BaIr on amorphous Al2O3
functional: DFT-r2SCAN
remark: a learned potential made the glass; this method failed a lab check: effective work function on HfO₂
EWF: 3.45 eV

V3Al/a-Al2O3
functional: DFT-r2SCAN
remark: a learned potential made the glass; this method failed a lab check: effective work function on HfO₂
EWF: 3.75 eV

Pt3Nb/a-Al2O3
functional: DFT-r2SCAN
remark: a learned potential made the glass; this method failed a lab check: effective work function on HfO₂
EWF: 4.90 eV

LaRe/a-HfO2
functional: DFT-r2SCAN
remark: a learned potential made the glass; this method failed a lab check: effective work function on HfO₂
EWF: 3.36 eV

Ba3Sb on amorphous SiO2
functional: DFT-r2SCAN
remark: a learned potential made the glass
EWF: 2.68 eV
work function of the separated electrode: 2.25 eV

CdTa/a-HfO2
functional: DFT-r2SCAN
remark: a learned potential made the glass; this method failed a lab check: effective work function on HfO₂
EWF: 3.67 eV

La3Ir/a-Al2O3
functional: DFT-r2SCAN
remark: a learned potential made the glass; this method failed a lab check: effective work function on HfO₂
EWF: 3.39 eV

Sb on amorphous SiO2
functional: DFT-r2SCAN
remark: a learned potential made the glass
EWF: 4.09 eV
work function of the separated electrode: 4.20 eV
unrelaxed work of adhesion: 0.027 J m-2

HfPt/a-HfSiO4
functional: DFT-r2SCAN
remark: a learned potential made the glass; this method failed a lab check: effective work function on HfO₂
EWF: 4.12 eV

BaBi/a-SiO2
functional: DFT-r2SCAN
remark: a learned potential made the glass
EWF: 3.06 eV
work function of the separated electrode: 2.25 eV
unrelaxed work of adhesion: 1.36 J m-2

Sr/a-ZrO2
functional: DFT-r2SCAN
remark: a learned potential made the glass; this method failed a lab check: effective work function on HfO₂
EWF: 3.56 eV

AlPt/a-Al2O3
functional: DFT-r2SCAN
remark: a learned potential made the glass; this method failed a lab check: effective work function on HfO₂
EWF: 4.29 eV

MoSn on amorphous Al2O3
functional: DFT-r2SCAN
remark: a learned potential made the glass; this method failed a lab check: effective work function on HfO₂
EWF: 4.36 eV

Co/a-HfO2
functional: DFT-r2SCAN
remark: a learned potential made the glass; this method failed a lab check: effective work function on HfO₂
EWF: 4.29 eV

AlRu on amorphous HfO2
functional: DFT-r2SCAN
remark: a learned potential made the glass; this method failed a lab check: effective work function on HfO₂
EWF: 3.80 eV

InTa/a-HfO2
functional: DFT-r2SCAN
remark: a learned potential made the glass; this method failed a lab check: effective work function on HfO₂
EWF: 4.05 eV